First-principles data

[optB88-vdW//rev-vdW-DF2] the reaction CH2CHCHO* + O* → CH2CHCO* + OH* on Ru(0001) (remark: not checked against measurements): reaction energy for separately adsorbed reactants and products = 0.45 eV
[HSE06-D3(BJ)//r2SCAN+rVV10] amorphous Al2O3 with 7.2 OH per nm², carrying the product of O-H* + Mo(NMe2)4 → O-Mo(NMe2)3* + HNMe2, reaction Mo(NMe2)3* + H2 → MoH(NMe2)2* + HNMe2, 1.11 nm² cell (remark: not checked against measurements; a structure isn't fully relaxed; one patch of a glass that a learned potential made; the precursor's own reaction is doubtful; the slab has a lower form): reaction energy between isolated reactants and isolated products = 0.52 eV
[optB88-vdW//rev-vdW-DF2] the reaction Mo(CH2CHCHCH2)3* → Mo(CH2CHCHCH2)2* + CH2CHCHCH2* on Mo(110) (remark: this method puts whole depositions too far uphill): reaction energy for separately adsorbed reactants and products = -0.93 eV
[ωB97M-V//r2SCAN+rVV10] amorphous HfO₂ film surface with an areal OH density of 6.7/nm², reaction RuCp2 → Ru(C5H5)* + C5H5* (RuCp2 = bis(cyclopentadienyl)ruthenium), 1.19 nm² cell (remark: not checked against measurements; one patch of a glass that a learned potential made): reaction energy to the adsorbed products, relative to the separated reactants = 0.99 eV
[optB88-vdW//rev-vdW-DF2] the reaction Ti(CH3CH(CH3)O)3(NH)* + H* → Ti(CH3CH(CH3)O)2(NH)* + CH3CH(CH3)OH* on N/Ti-terminated TiN(100) (remark: this method puts whole depositions too far uphill): reaction energy for separately adsorbed reactants and products = 1.36 eV
[r2SCAN+rVV10//rev-vdW-DF2] reaction Rh(EtCp)(cod)* → Rh(cyclo[C(CHCH3)CHCHCHCH])(cod)* + H* on Rh(111), cod: 1,5-cyclooctadiene (remark: this method puts whole depositions too far uphill; the slab's lower magnetic state isn't used): reaction energy for separately adsorbed reactants and products = -2.10 eV
[r2SCAN+rVV10] bond-switching model of amorphous SiO₂ at normal density, reaction Si-O + NH3 → Si-NH2 + H-O of one molecule with one Si-O bond, at one 1.63 Å bond picked for a low transition state, with the attacked Si bonded to 4 O, and the leaving O to 2 Si at an angle of 133° to the bond (remark: this method missed its lab check on reaction energies; the glass is a bond-switching model): reaction energy ΔE referenced to the isolated molecule and the bare glass, negative if favorable = -0.05 eV
[optB88-vdW//rev-vdW-DF2] cleavage of iodine from surface-bound SiFI₂, with SiFI and I both staying adsorbed, on tetragonal MoSi₂(112) terminated by silicon (remark: not checked against measurements): reaction energy for separately adsorbed reactants and products = -0.36 eV
[r2SCAN+rVV10//rev-vdW-DF2] the reaction CHC* → C2* + H* on Cu(111) (remark: not checked against measurements): reaction energy for separately adsorbed reactants and products = 0.42 eV
[optB88-vdW//rev-vdW-DF2] elementary step Ir(CH₂CHCH₂)₃* + H* → Ir(CH₂CHCH₂)₂* + CH₃CHCH₂* on Ir(211) (remark: this method puts whole depositions too far uphill): reaction energy for separately adsorbed reactants and products = -0.76 eV
[rev-vdW-DF2] reaction TaCp(CO)2* → Ta(CO)2* + (Cp)* on Al-terminated Al3Ta(110) (remark: this method puts whole depositions too far uphill): reaction energy for separately adsorbed reactants and products = 1.22 eV
[RPBE//r2SCAN+rVV10] Si(100)-(2×1):Cl with one Cl on each dimer atom, etch step (*Si)SiCl3 → *SiCl + SiCl2(g) (SiCl2 leaving; once the site has reacted with 2 Cl2), 1.18 nm² cell (remark: not checked against measurements; includes the strain of a crowded layer): ΔE to the adsorbed final state, prior to desorption = -0.02 eV
[rev-vdW-DF2//r2SCAN+rVV10] bare Pt(111), reaction MoO2Cl2 → MoO2Cl* + Cl*, 1.07 nm² cell (remark: not checked against measurements; its electronic state is in doubt): reaction energy to the adsorbed products, relative to the separated reactants = -1.33 eV
[rev-vdW-DF2] decomposition of chemisorbed or physisorbed CH₃ to surface-bound CH₂ and H on Hf/N-terminated HfN(100) (remark: not checked against measurements; the program warned about an electronic state): reaction energy for separately adsorbed reactants and products = 0.74 eV
[r2SCAN+rVV10] clean tungsten (110) surface, reaction [C2H5O]* + MoCl5 → Cl* + [C2H5O]MoCl4* at a full inhibitor layer of ethanol (bound by EtOH → C2H5O* + ½ H2; 6.7 per nm²), less one molecule per cell,, 1.48 nm² cell (remark: not checked against measurements; the reference layer relaxed to a lower form): reaction energy to the adsorbed products, relative to the separated reactants = -3.78 eV
[r2SCAN+rVV10//rev-vdW-DF2] CpTiCl3* + AlCl₃* → CpTiCl2* + AlCl₄* on the Al-terminated γ-TiAl(110) surface (remark: this method puts whole depositions too far uphill; the energy of spin polarization is rev-vdW-DF2's; the slab's lower magnetic state isn't used): reaction energy for separately adsorbed reactants and products = -0.66 eV
[rev-vdW-DF2] conversion of adsorbed cyclic CCCCHCHCH into adsorbed CCHCHCHCC on Al₃Ti(110) with Al termination (remark: not checked against measurements): reaction energy for separately adsorbed reactants and products = 0.57 eV
[rev-vdW-DF2] SiH₂OC(CH₃)(CHC(CH₃)(O))(a) fragmentation to acac(a) + SiH₂(a) on (111)-oriented NiSi₂ with a terminating layer of Si, acac: acetylacetonate (remark: not checked against measurements): reaction energy for separately adsorbed reactants and products = 0.63 eV
[r2SCAN+rVV10//rev-vdW-DF2] reaction HMe-amd* → Me-amd* + H* on Si-terminated MnP-type RhSi(011) (axes b < a < c), HMe-amd: N,N'-dimethylacetamidine, Me-amd: N,N'-dimethylacetamidinate (remark: not checked against measurements): reaction energy for separately adsorbed reactants and products = -0.19 eV
[r2SCAN+rVV10//rev-vdW-DF2] the reaction SiBr2I* → SiBrI* + Br* on Si-terminated NbSi2(10-12) (remark: not checked against measurements): reaction energy for separately adsorbed reactants and products = -0.53 eV
[rev-vdW-DF2] dissociation of adsorbed Ir(CH₂CCH₂) into adsorbed Ir and CH₂CCH₂ on the Si-terminated (011) surface of IrSi (lattice parameters b < a < c) (remark: this method puts whole depositions too far uphill): reaction energy for separately adsorbed reactants and products = 0.58 eV
[optB88-vdW//r2SCAN+rVV10] amorphous TiO₂ film surface with an areal OH density of 4.1/nm², reaction MoCl5 → MoCl4* + Cl* at a full inhibitor layer of 3-hexyne (bound by hexyne + H* → C6H11*; 2.7 per nm²), less one molecule per cell,, 1.46 nm² cell (remark: not checked against measurements; one patch of a glass that a learned potential made): reaction energy to the adsorbed products, relative to the separated reactants = -1.44 eV
[r2SCAN+rVV10//rev-vdW-DF2] Si₃H₈* + Cl* → SiH₃SiH₂SiH₂* + HCl* on CoSi(100) (Co/Si termination) (remark: not checked against measurements; an adsorbate has partly split; the slab's lower magnetic state isn't used): reaction energy for separately adsorbed reactants and products = 0.58 eV
[HSE06-D3(BJ)//r2SCAN+rVV10 with a ωB97M-V cluster correction] otherwise H-covered Si(001)-2×1 with unrebonded SB steps, reaction Cl* + H* → HCl(g) (recombinative desorption) at two neighbouring atoms of a step's edge (Ge-Cl and Ge-H), 4.73 nm² cell (remark: not checked against measurements; a state with two lone dangling bonds may have a lower, spin-polarized form): energy change of reaction up to the adsorbed products = 2.15 eV